Calculated properties

At the r2SCAN meta-GGA level, HfNiGe (No. 216) shows an E_above_hull of 0.0 meV/atom, a cohesive energy Ec of 5.77 eV/atom, a ρ of 10.45 g/cm^3 and a ΔEf with SOC of -0.801 eV/atom.
At the r2SCAN meta-GGA level, Sr5Ca2Zn (No. 55) shows a mean atomic volume of 46.3 Å^3/atom.
According to r²SCAN shifted to the HSE06 gap, RbTaN2 (No. 122) has a real part of the refractive index at 589 nm with the electric field perpendicular to c of 2.38 and a c-axis refractive index at 589 nm of 2.39.
At the r2SCAN meta-GGA level, Cr9FeB6 (No. 87) shows a Cr 3d projected DOS at the Fermi level (states/eV per Cr atom) of 0.88, a Fe 3d projected DOS at the Fermi level (states/eV per Fe atom) of 0.69 and a B 2p projected DOS at the Fermi level (states/eV per B atom) of 0.083.
According to r²SCAN+U shifted to the HSE06 gap, CaMo(BO3)2 (No. 15) has a refractive index at 589 nm in a direction 4° from the a axis of 1.98, a real part of the refractive index for E ∥ b at 589 nm of 2.01 and a refractive index (589 nm, nearly ⊥ ab plane) of 2.17.
According to r2SCAN meta-GGA, V4WMn5 (No. 123) has a B0 of 105 GPa.
At the r²SCAN+rVV10 shifted to the HSE06 gap level, K2HfCl8 (C2/m) shows an energy at which direct absorption first reaches 1 per micrometre of 4.56 eV, a computed absorption onset relative to the band gap of 0.16 eV, an energy at which direct absorption first reaches 10 per micrometre of 4.66 eV, a 589 nm absorption coefficient due to k-conserving transitions of 0.00 per μm and a photovoltaic efficiency limit of a 0.5 μm film from direct optical transitions of 0.0 %.
At the r2SCAN meta-GGA level, Ta5As4 (No. 87) shows a tantalum 5d occupation number per atom of 4.1, a normalized first moment of the occupied Ta 5d projected density of states about EF of -2.61 eV, an arsenic 4s occupation number per atom of 1.6, a normalized first moment of the occupied As 4s projected density of states about EF of -11.50 eV, an arsenic 4p occupation number per atom of 3.5 and a normalized first moment of the occupied As 4p projected density of states about EF of -3.78 eV.
At the r2SCAN meta-GGA level, La3DyO6 (No. 148) shows a me* (∥ ab) of 0.65 m_e and an effective mass of electrons along the crystallographic c axis of 0.56 m_e.
According to r²SCAN+U, TlCaUBr6 (No. 163) has an E_above_hull of 27 meV/atom and a ρ of 4.59 g/cm^3.
At the r²SCAN+U level, Sr3LuFeO6 (R-3c) shows an E_above_hull of 20 meV/atom and a ρ of 6.30 g/cm^3.
At the r2SCAN meta-GGA level, K2TmYO4 (No. 10) shows a dNN(Tm–O) of 2.26 Å, a dNN(Y–O) of 2.29 Å and a dNN(K–O) of 2.76 Å.
At the r2SCAN meta-GGA level, YScZn (Pnma) shows a Re(ε) at 633 nm of -0.96 and an imaginary part of the relative permittivity at 633 nm of 17.
At the r²SCAN+U level, CoHPO4·H2O (No. 148) shows a ΔHf of -1.68 eV/atom.
According to r2SCAN meta-GGA, Y6As5Se (No. 12) has a plasma frequency of 3.34 eV, an rms Fermi velocity ⟨v_F²⟩^(1/2) of 7.90 ×10⁵ m/s, a ρλ of 35.1 ×10⁻¹⁶ Ω m², a lowest Drude plasma frequency of 3.28 eV, a highest plasma frequency ωp in any direction of 3.41 eV and an electrical resistivity times electron mean free path (ρ·λ) for transport along the best axis of 33.7 ×10⁻¹⁶ Ω m².
At the HSE06 hybrid DFT level, Cs6ZnCoO5 (No. 8) shows a computed direct band gap of 2.84 eV.
According to r2SCAN meta-GGA, VFePt2 (No. 123) has a bulk resistivity times mean free path along the axis where the product is largest of 33.8 ×10⁻¹⁶ Ω m².
At the r2SCAN meta-GGA level, Rb2Nb3O5Cl7 (No. 15) shows a B/G of 2.13, a speed of sound (longitudinal) of 4.09 km s⁻¹, a vt of 2.20 km s⁻¹, a Debye-averaged speed of sound of 2.45 km s⁻¹, a Debye characteristic temperature of 256 K and a lower limit of lattice thermal conductivity of 0.58 W m⁻¹ K⁻¹.
At the r²SCAN+rVV10 level, Ba2SrSn2Sb4 (C2/m) shows a C11 of 46.8 GPa, a C12 of 17.4 GPa, a C13 of 11.9 GPa, a C22 of 65.5 GPa, a C23 of 36.1 GPa and a C33 of 41.3 GPa.
According to r2SCAN meta-GGA, CoNi8Rh4 (No. 12) has a logarithmic volume derivative of the magnetic moment of 0.94 and a bulk modulus (K) of 223 GPa.
According to r2SCAN meta-GGA, Zr2NiRuBi2 (No. 122) has a mean atomic volume of 21.1 Å^3/atom.
According to r2SCAN meta-GGA, LaGe3 (R-3m) has a mean atomic volume of 22.0 Å^3/atom.
According to r2SCAN meta-GGA, MoNi14Pt (No. 38) has a molybdenum 4d occupation number per atom of 5.4, a normalized first moment of the occupied Mo 4d projected density of states about EF of -3.55 eV, a nickel 3d occupation number per atom of 8.8, a normalized first moment of the occupied Ni 3d projected density of states about EF of -2.22 eV, a platinum 5d occupation number per atom of 8.9 and a normalized first moment of the occupied Pt 5d projected density of states about EF of -4.73 eV.
At the r²SCAN shifted to the HSE06 gap level, PuTiO3Cl (No. 12) shows a computed absorption onset relative to the band gap of 0.06 eV, an energy at which direct absorption first reaches 10 per micrometre of 2.66 eV, a 589 nm absorption coefficient due to k-conserving transitions of 0.00 per μm and a photovoltaic efficiency limit of a 0.5 μm film from direct optical transitions of 11.0 %.
According to HSE06 hybrid DFT, TlBa2Cr2F11 (I4/mmm) has a computed direct band gap of 5.89 eV and a computed Eg^SOC of 5.87 eV.
At the r2SCAN meta-GGA level, SrPtSi2 (No. 63) shows a Sr 4d projected DOS at the Fermi level (states/eV per Sr atom) of 0.38, a Pt 5d projected DOS at the Fermi level (states/eV per Pt atom) of 0.25 and a Si 3p projected DOS at the Fermi level (states/eV per Si atom) of 0.35.
At the r²SCAN+rVV10 level, Ba11Cd8Bi14 (No. 12) shows a Ba 5d projected DOS at the Fermi level (states/eV per Ba atom) of 0.076, a Cd 4d projected DOS at the Fermi level (states/eV per Cd atom) of 0.003, a Bi 6s projected DOS at the Fermi level (states/eV per Bi atom) of 0.008 and a Bi 6p projected DOS at the Fermi level (states/eV per Bi atom) of 0.18.
At the r2SCAN meta-GGA level, Ti4Ir7Si6 (Im-3m) shows an average partial charge on titanium by Bader partitioning of 1.60 e, an average partial charge on iridium by Bader partitioning of -1.54 e and an average partial charge on silicon by Bader partitioning of 0.73 e.
At the r2SCAN meta-GGA level, RuIrGa2 (Fm-3m) shows an average partial charge on ruthenium by Bader partitioning of -0.44 e, an average partial charge on iridium by Bader partitioning of -1.08 e and an average partial charge on gallium by Bader partitioning of 0.76 e.
At the r²SCAN+U shifted to the HSE06 gap level, RbFeMo2O8 (P-3) shows a real part of the refractive index at 589 nm with the electric field perpendicular to c of 1.96 and a c-axis refractive index at 589 nm of 1.98.
According to r2SCAN meta-GGA, tetragonal GeP has an interband contribution to ε2 at 0.5 eV of 0.00, an interband contribution to ε2 at 0.75 eV of 0.00, an interband contribution to ε2 at 1 eV of 0.00, an interband contribution to ε2 at 1.25 eV of 0.33, an interband contribution to ε2 at 1.5 eV of 8.2 and an interband contribution to ε2 at 2 eV of 12.
According to r²SCAN+rVV10, Cs2HgNpCl6 (No. 59) has a dNN(Np–Cl) of 2.59 Å, a dNN(Hg–Cl) of 3.38 Å and a dNN(Cs–Cl) of 3.50 Å.